Computed values

| Compound | System | Functional | Activation energy from the adsorbed reactant [eV] |
|---|---|---|---|
| reaction chd* → cyclo[CH2CHCHCHCHCH]* + H* on Ru(0001) precovered with 1.9 (EtCp) per nm² | 1.59 nm² cell, chd: 1,3-cyclohexadiene | RPBE//rev-vdW-DF2 | 0.57 |